Computed values

6-coordinate surface site on α-AlF3(01-12), top Al atom (originally bonded to 6 F) carrying 1 PMe3, 1.92 nm² cell | r2SCAN+rVV10 (remark: a state may be metastable) | Bader charge on Al: 2.60 e | Σq_Bader over the ligands: 0.15 e | outward relaxation of the Al atom: -0.04 angstrom | shortest Al–surface bond length: 1.77 angstrom | remaining surface coordination of the Al atom, ligands excluded: 5
fluorinated α-phase Al2O3(0001) with 10.2 F per square nanometre, top Al atom (originally bonded to 3 F and 3 O) carrying 2 NMe3, in a rebuilt form of the surface, 1.37 nm² cell | r2SCAN+rVV10 (remark: a state may be metastable; the surface has many rebuilt forms, and lower ones may exist) | Bader charge on Al: 2.57 e | Σq_Bader over the ligands: 0.16 e | outward relaxation of the Al atom: 2.64 angstrom | shortest Al–surface bond length: 1.70 angstrom | remaining surface coordination of the Al atom, ligands excluded: 1
PbZrO3 (Pbam), Al on Pb's site, on the 4h site with 8 O neighbours at a mean 2.73 Å | r2SCAN | Q_Bader(Al), q = -1: 2.55 e